Computed values

DFT-r2SCAN gives LiGeTaO5 [P21/c] a mean Bader charge (Li) of 0.91 e, a mean Bader charge (Ge) of 2.52 e, a mean Bader charge (Ta) of 3.11 e and a mean Bader charge (O) of -1.31 e.